First-principles data

When titanium(IV) oxide in #141 (anatase structure, shear on the (010) plane along [100], all other stress components relaxed) is calculated with RPBE, the shear stress (true) at 1.4% applied shear strain is 0.83 GPa, the shear stress (true) at 3.5% applied shear strain is 2.07 GPa, the shear stress (true) at 7% applied shear strain is 4.14 GPa, the shear stress (true) at 10.5% applied shear strain is 6.22 GPa and the shear stress (true) at 14% applied shear strain is 8.29 GPa.